Calculated properties

compound; symmetry; system; method; ΔHf [eV atom⁻¹]; lab value
Zn2C; #225; -; r²SCAN; 0.63; -
ZnCo8Fe14Zr6; #160; -; r²SCAN; -0.18; -
Ir3W2B5; #71; spin-unpolarized; r²SCAN; 0.10; -
KHCO3; P21/c; -; PBE0; -1.59; formation enthalpy = -229.8 kcal/mol (298 K)
Sn2Rh2Ni; #187; -; r²SCAN; -0.32; -
Cu2GeTe3; #44; -; HSE06; -0.19; Cu2GeTe3 (phase not stated): formation enthalpy = -0.159 eV/atom (298 K, EMF)
VLaON2; #28; -; r²SCAN+D4; -2.06; -
Ag2BaTe2; #139; -; r²SCAN; -0.89; -